formula & space group & case & theory & result \\
\hline
MgLu$_2$GeO$_6$ & R3 & +2.4% biaxial (0001) strain at constant perpendicular cell length & SevenNet-0 (machine-learned potential) & strain energy 16.07 meV per atom; avg. in-plane stress (+ = tension) 8.883 GPa \\
IrB$_4$ & R$\bar{3}$m & lattice fixed to that of NiB$_4$ & DFT (r2SCAN) & calculated band gap 0.00 eV \\